SmScMg₂ [Fm3̄m], ion: H, by: interstitial; the learned potential PET-OMat (on structures that it relaxed and DFT didn't); migration barrier for interstitial H, by a learned potential: 0.19 eV; migration barrier for interstitial H in all three directions, by a learned potential: 0.19 eV
La₂GeI₂ [P3m1]; r²SCAN+rVV10; magnetic moment: 0.00 μB per atom
ZrN/HfO₂ (1.8 nm)/SiO₂ (0.7 nm) gate stack with 1 Al and 1 Y in the cap plane, 3 vacancies in the oxygen plane and 4 vacancies in the contact plane; Tsu-Esaki tunnelling with the PBEsol/HSE06 barrier and PBEsol band mass; log10 of the gate leakage: -4.64 A/cm²
zinc blende GaSb [F4̄3m]; r²SCAN+rVV10; volume: 28.4 Å³ per atom
CaPtBe [I4₁md]; r²SCAN+rVV10; magnetic moment: 0.00 μB per atom
KLaSe2 [R-3m]; r2SCAN; volume: 32.4 Å³ per atom
crystal of ZnSe grown at anion share 1 and a temperature of 850 °C, with lithium doping of 10^18.3 per cm³; HSE (33% exact exchange) defect energies in mass action (remark: in holes, at the solubility limit); log10 of the doping limit per cm³: 18.15
BaPd₂Si [Pnma]; PBEsol; formation energy: -0.72 eV per atom
F–Si–NH–Si(O)(O)–NH2 dimers at −1% strain; PBE; strain and crowding energy: 0.26 eV per dimer; ionisation energy: 4.35 eV
Zr2Sb2S7 [P-3m1]; HSE06; computed least direct gap: 0.99 eV
MgRhF₆ [R3̄]; r2SCAN (remark: the magnetic order is undecided); magnetic moment: 0.12 μB per atom
Pd(100)|MgO|NiO|MgO at −1.2% strain; VASP (PBE+U); work function: 3.51 eV; ordering energy: 79.3 meV; work of separation: 0.670 J/m²
GaSe doped to 10^17.25 atoms/cm³ with cadmium and to 10^16 atoms/cm³ with oxygen (grown at 710 °C, anion share 1); VASP (PBEsol with hybrid band edges); log10 of the holes per cm³: 16.38; acceptor level: 0.177 eV; log10 of the compensating charge per cm³: 16.46; supersaturation: 0.0405 eV
layer of silicon on SiGe strained by −1%; PBEsol; size of the barrier's strain: 1.20 %
WReSiB [I4₁/amd]; r2SCAN; density: 14.33 g/cm³; energy above competing phases: 20 meV/atom; cohesive energy: 6.94 eV/atom; states at Fermi level: 0.32 per eV per atom
TlBeAsS3 [Cmce]; r²SCAN+rVV10; density: 4.92 g/cm³; energy above competing phases: 38 meV/atom; cohesive energy: 3.68 eV/atom